DFT-r2SCAN predicts that HfTi2O6 in P-31m, #162 (remark: without LO-TO splitting) has a top zone-centre optical mode of 770 cm-1.

PET-OMat-S (machine-learned potential) gives RbTcF6 in Fm-3m, #225 (remark: without LO-TO splitting) a top zone-centre optical mode of 627 cm-1.

DFT-PBEsol predicts that La2Ni3Sn in P-6m2, #187 (remark: without LO-TO splitting) has a top zone-centre optical mode of 259 cm-1.

rVV10 predicts that graphite (C) in P63/mmc (-1% uniaxial strain along [1-100]) (remark: without LO-TO splitting) has a top zone-centre optical mode of 1603 cm-1. In experiments on unstrained C (graphite, P63/mmc), the highest zone-centre phonon is 1587 cm⁻¹ (single crystal, E1u mode, infrared-active).